Crystal & Symmetry & Theory & net spin moment [Bohr magnetons per atom] \\
\hline
ZnIr3 & Imm2 & DFT-r2SCAN & 0.0 \\
Cu2Yb3Te4 & F-43m & r²SCAN+rVV10 & 0.0 \\
PdScY2 & Pnma & DFT-PBE & 0.0 \\
Ni2ZrGa & P63/mmc & DFT-r2SCAN & 0.0 \\
Hf2CuSi4 & Cmcm & DFT-r2SCAN & 0.0 \\
antimony orthophosphate (SbPO4) & P2_1/m & DFT-r2SCAN & 0.0 \\
NbSe2Cl2 & C2/m & HSE06+D3 & 0.0 \\
TiGe2N4 & P-3m1 & r²SCAN+rVV10 & 0.0 \\
BaLiGe2 & Pnma & DFT-PBE & 0.0 \\
Nb7HfB8S8 & P3m1 & DFT-r2SCAN & 0.0 \\
Al2Ta2Ti2C5 & R-3m & DFT-r2SCAN & 0.0 \\
TcCuO4 & Cmcm & r²SCAN+rVV10 & 0.0 \\
CrB-type RhTh & - & r²SCAN+rVV10 & 0.0 \\
BeCo2O4 & P63mc & DFT-r2SCAN & 0.0 \\
La3SnCN & P4mm & DFT-r2SCAN & 0.0 \\
SnTa3B & Cmcm & r²SCAN+rVV10 & 0.0 \\
Al4C3 & Fd-3m & DFT-r2SCAN & 0.0 \\
Po2O7S & Pmn2_1 & DFT-r2SCAN & 0.0 \\
LaLiSiS4 & Ama2 & r²SCAN+rVV10 & 0.0 \\
InNbS2 & P-6m2 & DFT-PBE & 0.0 \\
PbRh6Ge4 & P-6m2 & DFT-r2SCAN & 0.0 \\
chalcopyrite silver thioaluminate & - & DFT-r2SCAN & 0.0 \\
PbThF6 & P21/m & r²SCAN+rVV10 & 0.0 \\
K3Nb3O12B2 & P31m & r²SCAN+rVV10 & 0.0 \\